First-principles data

We ran r²SCAN+D3(BJ) on MgH4O2I2 (C2/m) and found that its mean electron effective mass is 0.33 electron masses. When ZrHfN2O (I4mm) is calculated with MS0 (remark: doubtful), the mean electron effective mass is 0.35 electron masses. We ran vdW-DF3-opt1 on Bi2Ba2O2Se3 (C2/m) and found that its mean electron effective mass is 0.35 electron masses. We ran r²SCAN on Ga2CaTe4 (P-42m) and found that its mean electron effective mass is 0.18 electron masses. We ran PBEsol on CdZn2Te3 (Cmc21) and found that its mean electron effective mass is 0.08 electron masses. When Sn3HfSSe7 (P3m1) is calculated with HLE17, the mean electron effective mass is 0.57 electron masses. We ran r²SCAN on SrCaAuP (F-43m) and found that its mean electron effective mass is 0.17 electron masses. When NbYO4 (Cmmm) is calculated with LDA, the mean electron effective mass is 0.79 electron masses. When Cu3PS4 (I-42m) is calculated with HSE06, the mean electron effective mass is 0.57 electron masses. We ran AM05 on Cd2Al2O5 (Ima2) and found that its mean electron effective mass is 0.27 electron masses. When PbSnBaO3 (Cc) is calculated with AM05, the mean electron effective mass is 0.72 electron masses. When Ga2GeS (I-42d) is calculated with BEEF-vdW (remark: doubtful: the gap is so narrow that the bands may be inverted), the mean electron effective mass is 0.03 electron masses. When Hf3S4Se2 (Cm) is calculated with r²SCAN (remark: doubtful), the mean electron effective mass is 0.58 electron masses. When MoW3SO7 (Pm) is calculated with rVV10, the mean electron effective mass is 0.59 electron masses. We ran AK13 on Sn3SrO4 (P-62c) and found that its mean electron effective mass is 0.75 electron masses. We ran SCAN+rVV10 on Sn3As2P (C2/m) (remark: doubtful: the gap is so narrow that the bands may be inverted) and found that its mean electron effective mass is 0.08 electron masses. When Cu3ScIn2O6 (C2/m) is calculated with PBEsol (remark: doubtful: it relaxed to a cell whose proportions differ from the given one's by over 8%), the mean electron effective mass is 0.62 electron masses. When GaAlNi4Hf4Sb2 (I-4) is calculated with HLE17 (remark: doubtful: the gap is so narrow that the bands may be inverted), the mean electron effective mass is 0.41 electron masses. We ran r²SCAN+D3(BJ)-ATM on CsHTe (P21/m) and found that its mean electron effective mass is 0.68 electron masses. We ran r²SCAN+D3(BJ) on ThMgIBr5 (Cm) (remark: doubtful) and found that its mean electron effective mass is 4.71 electron masses. We ran PBEsol on Cs2Mg2SnTe4 (C2/m) (remark: doubtful) and found that its mean electron effective mass is 0.41 electron masses. When ScK3Br6 (C2/m) is calculated with PBEsol (remark: doubtful), the mean electron effective mass is 2.61 electron masses. When CdCaOTe (P63mc) is calculated with AM05, the mean electron effective mass is 0.17 electron masses. We ran r²SCAN on CdZn4S4Te (R3m) and found that its mean electron effective mass is 0.17 electron masses.